DFT results

InAuPdCu (space group P3m1, trigonal), at the lattice parameters of InAuPdSn; PBEsol; mean distance to the nearest neighbour: 2.677 Å; mean distance from the Cu site to its 6 nearest neighbours: 2.761 Å
Ti2Fe (space group I4/mcm), on the lattice of Zr2Fe; PBEsol; mean distance to the nearest neighbour: 2.657 Å; mean distance from the Ti site to its 4 nearest neighbours: 2.657 Å
MgCdSe$_{2}$ (space group R3m, rhombohedral), at the lattice parameters of MgZnSe$_{2}$; PBEsol; mean distance to the nearest neighbour: 2.489 Å; mean distance from the Cd site to its 4 nearest neighbours: 2.543 Å
ScAlN2 (space group P-4m2), +2% biaxial strain in the (001) plane, other dimensions held; PBEsol; mean distance to the nearest neighbour: 1.994 Å; shortest distance from Al to its first shell of neighbours: 1.962 Å; longest distance from Al to its first shell of neighbours: 1.962 Å
PbSe (space group Fm-3m), on the lattice of SnSe; PBEsol; mean distance to the nearest neighbour: 2.971 Å; mean distance from the Pb site to its 6 nearest neighbours: 2.971 Å
antifluorite beryllium carbide, +1.6% [111] uniaxial strain, lateral dimensions fixed; PBEsol; mean distance to the nearest neighbour: 1.869 Å; shortest distance from C to its first shell of neighbours: 1.869 Å; longest distance from C to its first shell of neighbours: 1.899 Å
TaNbMoC2 (space group R3m, No. 160), with the lattice vectors of ZrNbMoC2; PBEsol; mean distance to the nearest neighbour: 2.178 Å; mean distance from the Ta site to its 3 nearest neighbours: 2.186 Å
YAuSn (space group P6$_{3}$mc, hexagonal), at the lattice parameters of YAuGe; PBEsol; mean distance to the nearest neighbour: 2.719 Å; mean distance from the Sn site to its 3 nearest neighbours: 2.640 Å
YPt$_{2}$ (space group Fd$\bar{3}$m, cubic), at the lattice parameters of YIr$_{2}$; PBEsol; mean distance to the nearest neighbour: 2.802 Å; mean distance from the Pt site to its 6 nearest neighbours: 2.649 Å
antifluorite Mg2Sn (space group Fm-3m), +3% biaxial strain in the (001) plane, other dimensions held; PBEsol; mean distance to the nearest neighbour: 2.980 Å; shortest distance from Sn to its first shell of neighbours: 2.980 Å; longest distance from Sn to its first shell of neighbours: 2.980 Å
RuW$_{2}$MoC$_{4}$ (space group Pmm2, orthorhombic), at the lattice parameters of TaW$_{2}$MoC$_{4}$; PBEsol; mean distance to the nearest neighbour: 2.192 Å; mean distance from the Ru site to its 6 nearest neighbours: 2.217 Å
BeTe (space group F-43m), +1.6% biaxial strain in the (001) plane, other dimensions held; PBEsol; mean distance to the nearest neighbour: 2.454 Å; shortest distance from Te to its first shell of neighbours: 2.454 Å; longest distance from Te to its first shell of neighbours: 2.454 Å